Calculated properties

When H transfer from adsorbed cyclo[C(CH2CH3)CH2CH2CH2CH2] to the Si-terminated IrSi(011) surface (indexed with b < a < c) to form adsorbed cyclo[C(CH2CH3)CH2CH2CH2CH] is calculated with harmonic transition-state theory on r²SCAN+rVV10//rev-vdW-DF2 (remark: the same calculation in rev-vdW-DF2 missed its lab check on barriers), the log10 of the forward rate constant in s⁻¹ (200 °C) is 3.6, the log10 of the forward rate constant in s⁻¹ (300 °C) is 5.3, the log10 of the forward rate constant in s⁻¹ (400 °C) is 6.5 and the log10 of the backward rate constant in s⁻¹ (300 °C, per site at unit coverages) is 6.8.
We ran r2SCAN on an unsupported (111) film with a thickness of 2.18 nm, made of NiSi2 (space group No. 225) (21 atomic layers, both faces Si-terminated and cut 0.78 Å above the next Ni layer) (remark: this method missed its lab check on elements' work functions) and found that its work function is 4.61 eV.
We ran scalar-relativistic CCSD(T) on an isolated pair of neutral Ba and Os atoms (lowest electronic state found, relative to the separate atoms) (remark: not checked against measurements) and found that its interaction energy (0.45 Å apart) is 6179.4 eV, its interaction energy (0.5 Å apart) is 4455.5 eV, its interaction energy (0.6 Å apart) is 2470.5 eV, its interaction energy (0.7 Å apart) is 1424.3 eV, its interaction energy (0.8 Å apart) is 850.2 eV and its interaction energy (0.9 Å apart) is 527.2 eV.
When N on S's site in 3R-MoS2 (space group R3m) (on the 3a site with 3 Mo neighbours at a mean 2.40 Å) is calculated with DD-RSH-CAM (remark: this method missed its lab check), the highest stable charge is 0.00 e and the lowest stable charge is -1 e.
We ran HSE06-D3(BJ)//r²SCAN+rVV10 with a ωB97M-V cluster correction on the reaction AsH3(g) → AsH2* + H* (dissociative adsorption) at the two atoms of one dimer (bare Ge and bare Ge) on H-terminated Ge(001)-(2×1) except at the reaction site (2.56 nm² cell) (remark: not checked against measurements) and found that its adsorption energy before reaction (negative if bound) is -0.83 eV and its reaction energy (from the separated reactants to the product) is -2.01 eV.
When HF adsorbed on fluorinated rutile TiO2(110) with 5.2 terminal and 5.2 bridging F per nm² (coverage 0.87 per nm², intact) is calculated with HSE06-D3//r²SCAN+rVV10 (remark: not checked against measurements; depends on the slab's thickness; the surface is metastable, as it has a lower form), the adsorption energy (negative if bound) is -0.24 eV.
When the H + Zr system (two neutral atoms in free space) (lowest electronic state found, relative to the separate atoms) is calculated with scalar-relativistic r²SCAN (remark: not checked against measurements; r2SCAN's free Zr atom has a configuration that isn't the lowest in CCSD(T)), the interaction energy (0.9 Å apart) is 14.44 eV, the interaction energy (1 Å apart) is 8.574 eV, the interaction energy (1.1 Å apart) is 4.703 eV, the interaction energy (1.2 Å apart) is 2.068 eV, the interaction energy (1.3 Å apart) is 0.237 eV and the interaction energy (1.4 Å apart) is -1.001 eV.
When a surface Al atom (bonded to 5 O, and to N of the adsorbate; 2.0 Å below the adsorbate-free surface's top heavy atom) beside intact adsorbed N2H4 on amorphous Al2O3 with 7.2 OH per nm² (coverage 0.90 per nm²) is calculated with PBEsol ΔSCF on r²SCAN+rVV10 geometries (remark: one small patch, and a learned potential made the glass; the surface is metastable, as it has a lower form; its calibration, in a metal, may not carry over), the core-level Al 2p3/2 binding energy (from the vacuum level of the adsorbate-free surface, calibrated to one measured line) is 79.55 eV.
When Cr diffusing interstitially in zincblende Si0.5Ge0.5 (an ordered alloy, path: the lowest for long-range travel, charge +1) is calculated with r2SCAN (remark: a rival form or path lies close; not checked against measurements), the migration volume (positive if pressure raises the barrier) is 5.5 Å³, the slope of the migration barrier with tensile biaxial strain in the (001) plane is -38 meV/%, the slope of the migration barrier with tensile strain under uniaxial stress along [110] (minimum over orientations) is -31 meV/% and the slope of the migration barrier with tensile strain under uniaxial stress along [110] (maximum over orientations) is -6 meV/%.
We ran r²SCAN+rVV10 on wurtzite-type GaN with magnesium substituted on 6.25% and molybdenum on 2.08% of the cation sites (stress-free, one quasi-random Ga44Mg3MoN48 cell) and found that its mean Born effective charge of N (perpendicular to c) is -2.63 e and its mean Born effective charge of N (along c) is -2.78 e.
We ran ωB97M-V//ωB97X-D3(BJ) on the gas-phase dissociative ionization e⁻ + Ta(NtBu)(NEtMe)2 → Ta(NtBu)(NEtMe)⁺ (rearranged) + NEtMe + 2 e⁻ (remark: not checked against measurements) and found that its thermochemical threshold energy at 0 K is 9.79 eV.
When an O atom (bonded to 1 Ga and 2 Zn; 2.69 Å from the defect) at interstitial H (charge +1; as a hydroxyl; nearest metals Zn at 2.5 Å, Ga at 2.7 Å, In at 2.8 Å, Zn at 2.9 Å and Zn at 3.0 Å) in InGaZnO4 in a low-density amorphous state at 5.53 g/cm³ is calculated with HSE06 on r²SCAN geometries (remark: such values missed their lab check; a learned potential made the glass), the quadrupole coupling C_Q of ¹⁷O is 5.32 MHz.
We ran r2SCAN on an O atom (bonded to 3 In and 1 Zn; 2.94 Å from the defect) at interstitial H (charge -1; as a hydroxyl; nearest metals In at 2.6 Å, Zn at 2.7 Å, In at 2.7 Å, In at 2.7 Å and In at 2.8 Å) in amorphous In-Ga-Zn oxide (In:Ga:Zn = 2:1:2) (remark: such values missed their lab check; a learned potential made the glass; it may ionize in a larger cell; metals trap two of the electrons, and in HSE06 such forms are almost never as stable as charge +1; includes a lasting rearrangement of the glass) and found that its quadrupole coupling C_Q of ¹⁷O is 2.09 MHz and its field-gradient asymmetry η is 0.69.
When the gas-phase reaction [ZnMe(SMe)]2 → 2 ZnMe(SMe) is calculated with ωB97M-V//PBE0-D3(BJ) (remark: not checked against measurements), the dissociation enthalpy at 298 K is 99.9 kJ/mol, the Gibbs energy of reaction at 298 K and 1 bar is 47 kJ/mol, the Gibbs energy of reaction at 500 K and 1 bar is 8 kJ/mol and the Gibbs energy of reaction at 700 K and 1 bar is -30 kJ/mol.
We ran RPBE//rev-vdW-DF2 on adsorbed OH on Si-terminated PtSi(011), with lattice axes ordered b < a < c (1.58 nm² cell) (remark: not checked against measurements; the surface itself rearranges; may be far too high, as forms that rebuild the surface were set aside) and found that its mean formation energy per adsorbate (6.3 per nm², against H2O(g) and H2(g)) is -1.00 eV and its mean formation energy per adsorbate (11.4 per nm², against H2O(g) and H2(g)) is -0.54 eV.
When a Ga atom (bonded to 4 O; 3.40 Å from the defect) at an O vacancy holding one H (charge +1; as H on metal; the missing O was bonded to 2 In and 2 Zn; nearest metals Zn at 1.8 Å, Zn at 2.0 Å, In at 2.3 Å, In at 2.6 Å and Ga at 3.4 Å) in amorphous In-Ga-Zn-O (In:Ga:Zn = 2:1:1) is calculated with r2SCAN (remark: such values missed their lab check; a learned potential made the glass), the quadrupole coupling C_Q of ⁷¹Ga is -16.2 MHz and the field-gradient asymmetry η is 0.83.
We ran r2SCAN on slip by 1/6[11-2] on (111) in ZnTe (space group F-43m) (in the glide set, beside an intrinsic fault, as in twinning) and found that its slip vector length is 2.496 Å.
When an isolated pair of neutral Ar and Mo atoms (lowest electronic state found, the interaction energy over the bare nuclei's repulsion) is calculated with scalar-relativistic r²SCAN (remark: not checked against measurements), the screening function (1.2 Å apart) is 0.00615, the screening function (1.3 Å apart) is 0.00454, the screening function (1.4 Å apart) is 0.00335, the screening function (1.5 Å apart) is 0.00247, the screening function (1.6 Å apart) is 0.00183 and the screening function (1.8 Å apart) is 0.00102.
We ran r²SCAN+rVV10 on polar Pca2₁ HfO2 containing Ba on 3.12% of cation sites together with compensating O-site vacancies on 1.56% of O sites ((001) film at -3% biaxial strain, one quasi-random Hf31BaO63 cell, uniform polarization reversal through the tetragonal structure) and found that its volume per cation site (at the transition state) is 32.04 Å³ and its calculated band gap (at the transition state) is 4.31 eV.
We ran harmonic transition-state theory on r²SCAN+rVV10//rev-vdW-DF2 on the reaction CCN* → CN* + C* on Ru(10-15) (remark: the same calculation in rev-vdW-DF2 missed its lab check on barriers) and found that its log10 of the forward rate constant in s⁻¹ (200 °C) is 0.8, its log10 of the forward rate constant in s⁻¹ (300 °C) is 2.9, its log10 of the forward rate constant in s⁻¹ (400 °C) is 4.4 and its log10 of the backward rate constant in s⁻¹ (300 °C, per site at unit coverages) is -4.2.
When tetrakis(ethylmethylamido)hafnium adsorbed on methyl-terminated amorphous SiO2 with residual OH (2.8 Si-CH3 and 1.4 OH per nm²), a model of SiOCH (1.45 nm² cell) is calculated with rev-vdW-DF2//r²SCAN+rVV10 (remark: not checked against measurements; one patch of a glass that a learned potential made; the slab may have a lower form), the molecular adsorption energy (negative if bound) is -0.99 eV.
We ran ωB97M-V/SMD//B3LYP-D4 on the intermediate in the aqueous cleavage of the Si-N bond of Si(NH2)3-NHSiH3 (a cluster model of silicon nitride) by water (helped by NH3) (3 further explicit waters, etchant at 1 mol/L, associative path; at this point: adduct) and found that its Si-N Wiberg bond order (bond to the leaving group) is 0.71, its intrinsic atomic orbital charge on the central Si is 1.70 e, its intrinsic atomic orbital charge on the leaving N is -1.18 e and its Si-O Wiberg bond order (new bond) is 0.46.
When Sb on Al's site at the intrinsic stacking fault on (111) in Al (space group Fm-3m) is calculated with r²SCAN (VASP) (remark: this method missed its lab check), the change in the fault energy per 1% of sites (estimated for a dilute random solution) is -7.1 mJ/m².
We ran PBE0-D3(BJ)//ωB97X-D3(BJ) on the gas-phase dissociation O2 → O + O (parent molecule: oxygen) (remark: not checked against measurements) and found that its bond dissociation energy at 0 K is 5.28 eV.